Calculated properties

K hopping along Si³⁺-O-Si⁴⁺ at a Si(111)/SiO2 interface, model A (across 8: Si-O-Si 133°) at -2.4% strain; HSE06 (CP2K, on relaxed structures, arrangements: 3, test path: True); migration barrier 0.0800 eV
Bi atom jumping along Si(0)–Si(III)–O in Si(001)/SiO2 interface model A (entry 1, Si–Si = 2.39 Å, Si–O–Si = 118°) at strain ε = +1.0%; HSE06 (VASP, on a learned potential's structure, mesh: 2, spin orbit: False); migration barrier 0.81 eV